Task: estimate the r²SCAN result for an O atom (bonded to 2 In, 1 Ga and 1 Zn at 1.95 to 2.24 Å) in reduced-density amorphous InGaZnO₄ (ρ = 4.75 g cm⁻³) (pristine structure from quench run 4) (remark: such values missed their lab check; a learned potential made the glass).
Answer: ¹⁷O quadrupole coupling C_Q (eQV_zz/h) 4.56 MHz and quadrupolar asymmetry 0.15

Task: estimate the HSE06 on r²SCAN geometries result for an O atom (bonded to 4 In; 2.64 Å from the defect) at interstitial H (charge -1; as H on metal; nearest metals In at 1.8 Å, In at 2.0 Å, In at 2.8 Å, In at 3.0 Å and In at 3.4 Å) in amorphous phase of In-Ga-Zn-O with 3:1:2 cation stoichiometry (remark: such values missed their lab check; a learned potential made the glass; usually not the lowest form at this charge; includes a lasting rearrangement of the glass).
Answer: ¹⁷O quadrupole coupling C_Q (eQV_zz/h) -1.13 MHz

Q: What does HSE06 on r²SCAN geometries give for an O atom (bonded to 1 In and 2 Ga; 2.91 Å from the defect) at an O vacancy holding one H (charge -1; as H on metal; the missing O was bonded to 4 In; nearest metals Ga at 1.6 Å, In at 2.2 Å, In at 2.3 Å, In at 2.6 Å and In at 3.7 Å) in amorphous ternary oxide containing indium and gallium in a mole ratio of 3 to 1 (remark: such values missed their lab check; a learned potential made the glass; it may ionize in a larger cell; metals trap two of the electrons, and in HSE06 such forms are almost never as stable as charge +1)?
A: The ¹⁷O quadrupole coupling C_Q (eQV_zz/h) is 4.91 MHz.

Task: estimate the r²SCAN result for an O atom (bonded to 5 Zn; to 4 Zn without the defect; 3.79 Å from the defect) at an O vacancy holding one H (charge -1; as H on metal; the missing O was bonded to 1 In and 3 Zn; nearest metals Zn at 1.5 Å, Zn at 1.8 Å, In at 2.0 Å, Zn at 2.5 Å and Zn at 3.1 Å) in amorphous In-Zn oxide (In:Zn = 1:3) (remark: such values missed their lab check; a learned potential made the glass; it may ionize in a larger cell; metals trap two of the electrons, and in HSE06 such forms are almost never as stable as charge +1).
Answer: ¹⁷O quadrupole coupling C_Q (eQV_zz/h) 1.92 MHz and quadrupolar asymmetry 0.87

Task: estimate the LAK on r²SCAN geometries result for an O atom (bonded to 1 In and 2 Ga at 1.85 to 2.09 Å) in amorphous In-Ga-Zn oxide (In:Ga:Zn = 2:2:1) (defect-free, quenched sample 6) (remark: such values missed their lab check; a learned potential made the glass).
Answer: ¹⁷O quadrupole coupling C_Q (eQV_zz/h) 4.95 MHz

Q: What does LAK on r²SCAN geometries give for an O atom (bonded to 2 In and 1 Ga; 3.48 Å from the defect) at interstitial H (charge +1; as a hydroxyl; nearest metals Zn at 2.6 Å, In at 2.6 Å, In at 2.6 Å, Zn at 3.0 Å and Ga at 3.0 Å) in amorphous In-Ga-Zn oxide (In:Ga:Zn = 2:1:1) (remark: such values missed their lab check; a learned potential made the glass)?
A: The ¹⁷O quadrupole coupling C_Q (eQV_zz/h) is 4.66 MHz.

Task: estimate the HSE06 on r²SCAN geometries result for an O atom (bonded to 2 Ga and 1 Zn; 3.50 Å from the defect) at interstitial H (charge +1; as a hydroxyl; nearest metals Ga at 2.4 Å, Zn at 2.5 Å, Zn at 2.8 Å, Zn at 2.9 Å and Zn at 2.9 Å) in amorphous phase of In-Ga-Zn-O with 1:3:2 cation stoichiometry (remark: such values missed their lab check; a learned potential made the glass).
Answer: ¹⁷O quadrupole coupling C_Q (eQV_zz/h) 4.23 MHz

Q: What does LAK on r²SCAN geometries give for an O atom (bonded to 3 Ga at 1.83 to 2.05 Å) in amorphous In-Ga-Zn oxide (In:Ga:Zn = 1:3:6) (defect-free, quenched sample 3) (remark: such values missed their lab check; a learned potential made the glass)?
A: The ¹⁷O quadrupole coupling C_Q (eQV_zz/h) is 4.98 MHz.

Task: estimate the r²SCAN result for an O atom (bonded to 3 Ga; 3.70 Å from the defect) at an O vacancy (charge +2; the missing O was bonded to 2 Ga and 1 Zn; nearest metals Ga at 1.9 Å, Ga at 2.0 Å, Zn at 2.2 Å, Zn at 3.1 Å and Ga at 3.2 Å) in amorphous ternary oxide containing gallium and zinc in a mole ratio of 1 to 1 (remark: such values missed their lab check; a learned potential made the glass).
Answer: ¹⁷O quadrupole coupling C_Q (eQV_zz/h) 6.00 MHz and quadrupolar asymmetry 0.20